Relaxed structures from a DFT study of these cases:
- bulk polar (Pca21) ZrO2; stress-free
- bulk fcc Ag; stress-free
- a shorted capacitor of polar (Pca21) ZrO2 (111) between Ag(111) electrodes; 6 cation planes thick, fcc Ag strained to fit the film, abrupt single-domain model

They can include metastable forms, forms that only their symmetry keeps from distorting, and reference structures, such as a clean host or a free molecule. Many lattices were held, and may come from another functional. Learned potentials proposed many of the starting structures, and made any amorphous part.

A periodic stack of film and electrode (35 Ag, 48 O and 24 Zr atoms), relaxed in r2SCAN+rVV10 with its third lattice vector free:
107
Lattice="-3.5037 6.2559 0 -7.3049 0 0 2.8862 -1.9992 31.0062" pbc="T T T"
O -3.379 1.945 0.43
O -8.943 5.36 0.847
O -6.888 2.881 0.86
O -0.488 0.318 1.646
O -4.553 3.643 1.914
O -3.263 -0.051 2.046
O -1.76 3.173 2.161
Zr -3.426 1.98 2.68
O -5.409 1.106 2.762
Zr -7.201 2.065 2.778
Zr -8.621 5.23 2.899
Zr -5.086 5.308 2.99
O -6.894 4.068 3.436
O -1.612 1.169 3.744
O -3.126 5.016 3.82
O -3.983 2.463 4.605
O -8.039 5.783 4.914
O -6.765 2.083 5.03
O -5.271 5.293 5.131
O -1.61 3.236 5.691
Zr -6.945 4.105 5.676
Zr -1.308 1.112 5.844
Zr -3.41 4.177 5.763
Zr -5.077 1.185 5.938
O 0.395 -0.065 6.395
O -5.118 3.31 6.721
O -3.108 0.902 6.791
O -7.499 4.592 7.589
O -0.724 1.672 7.867
O -2.96 4.207 7.991
O -5.268 1.164 8.091
Zr 0.358 -0.018 8.631
Zr -3.415 0.053 8.732
O -5.115 5.368 8.659
Zr -4.811 3.238 8.807
Zr -8.582 3.314 8.924
O -3.105 2.063 9.36
O -8.631 5.439 9.703
O -6.607 3.038 9.768
O -0.208 0.478 10.547
O -4.236 3.801 10.819
O -2.96 0.068 10.969
O -1.457 3.297 11.071
O -5.114 1.224 11.611
Zr -3.147 2.117 11.6
Zr -6.903 2.173 11.694
Zr -8.307 5.375 11.804
Zr -4.778 5.438 11.871
O -6.603 4.184 12.377
O -1.314 1.327 12.671
O -2.815 5.154 12.714
O -3.71 2.63 13.456
O -4.236 -0.334 13.849
O -6.463 2.189 13.922
O -1.491 -0.805 14.007
Zr -6.605 4.192 14.553
Zr -3.141 4.326 14.643
Zr -1.007 1.228 14.719
O -1.267 3.434 14.742
Zr -4.756 1.308 14.93
O 0.642 0.048 15.299
O -4.827 3.45 15.545
O -2.805 1.237 15.592
Ag -6.843 2.653 17.734
Ag -1.556 4.449 17.737
Ag -2.778 -0.916 17.765
Ag -0.101 -0.019 17.843
Ag -2.16 1.767 17.869
Ag -4.212 3.564 17.903
Ag -4.809 0.867 17.986
Ag -1.214 -1.145 20.263
Ag -5.888 -0.277 20.349
Ag -3.241 0.638 20.344
Ag -0.618 1.53 20.274
Ag -5.302 2.418 20.328
Ag -2.668 3.316 20.275
Ag -7.337 4.211 20.251
Ag 0.348 -1.419 22.742
Ag -4.311 -0.516 22.722
Ag -6.36 1.261 22.749
Ag -1.098 3.058 22.702
Ag -5.769 3.949 22.698
Ag -1.665 0.38 22.754
Ag -3.724 2.162 22.769
Ag -2.739 -0.781 25.104
Ag -6.827 2.783 25.128
Ag -1.589 4.581 25.12
Ag -0.11 0.117 25.245
Ag -4.792 0.991 25.191
Ag -2.149 1.905 25.199
Ag -4.209 3.687 25.183
Ag -7.34 4.318 27.437
Ag -5.299 2.525 27.549
Ag -1.215 -1.036 27.625
Ag -3.24 0.736 27.576
Ag -2.673 3.418 27.641
Ag 1.417 -0.183 27.675
Ag -0.629 1.646 27.713
O -4.924 2.492 29.763
O 1.836 -0.48 29.975
O -2.597 -0.87 30.174
O -0.394 2.196 30.165
O -2.568 3.255 30.735
Zr -7.891 4.23 30.746
Zr -2.171 1.16 30.931
Zr -4.424 4.162 30.887
Zr -5.976 1.218 30.964
